- InAlI4 [P21/m], neutral In interstitial, 24-atom cell, from the pure elements: rVV10 (remark: doubtful) formation energy E_f 1.1 eV
- Ti2TaNbN4 [I4/mmm], S substituting for N (next to 1 Nb, 1 Ta and 4 Ti), 1 in 20: DFT (LDA) DOS within ~0.4 eV of EF 0.436 states/eV per atom
- NiAgAl3 [R3m], (11-20) surface, 8.5 Å film: DFT (r2SCAN) surface energy per unit area 1.2 J m⁻²
- Au4Pd3 [Immm], neutral antisite Pd on the Au sublattice (next to 4 Au and 8 Pd), 35-atom cell: DFT (r2SCAN) avg. 1NN radial relaxation around the defect (+ outward, − inward) -0.017 angstrom, displacement d_max of the most displaced host atom 0.035 angstrom
- Ti3HfC2N2 [P4mm], (110) facet, 4.4 Å film: r2SCAN+SOC (remark: doubtful: it includes the strain energy of another functional's geometry) surface energy per unit area 1.7 J m⁻²
- MgVRu2 [P4/mmm], neutral Ru vacancy, 32-atom cell, from the pure elements: DFT (PBEsol) formation energy E_f 1.8 eV
- Rb4CaCdSn2 [C2/m]: PET-OMAD-S (machine-learned potential) ΔEf -0.2 eV per atom
- Ba2KO6I [R-3], neutral antisite K on the Ba sublattice, 30-atom cell, from the pure elements: hybrid DFT (HSE06) (remark: doubtful: it includes the strain energy of another functional's geometry) formation energy E_f 5.2 eV
- ThSe2Cl2 [C2/m], freestanding sheet, 1 layer: r2SCAN+D3(BJ) electron affinity χ 4.0 eV
- AuCuIn [I4/mmm], (001) surface, 6.8 Å film: hybrid DFT (HSE06) (remark: doubtful: it includes the strain energy of another functional's geometry) surface energy per unit area 0.7 J m⁻²
- ZrPtSe2Te2 [Cm], sheet, 1 layer: DFT (r2SCAN) theoretical minimum vertical band gap 0.752 eV
- Ti2WNb2C5 [R3m], neutral C vacancy (next to 6 Nb), 40-atom cell, from the pure elements: DFT (r2SCAN) formation energy E_f 0.4 eV
- Y2O2BrI [P4mm], neutral vacant Br site, 48-atom cell, from the pure elements: rVV10 formation energy E_f 4.4 eV
- TiS [P-6m2], Cu substituting for Ti, 1 in 18: DFT (r2SCAN) substitution energy E_sub 3.6 eV
- Ti6TaIn5 [Cmmm], Sn substituting for In (site 1 of 3), 20% Sn: PBEsol+SOC DOS within ~0.4 eV of EF 0.959 states/eV per atom
- FeCaO2Cl [C2/m], (100) facet, 4.7 Å film: DFT (r2SCAN) (remark: not the ground state; doubtful) WF 4.7 eV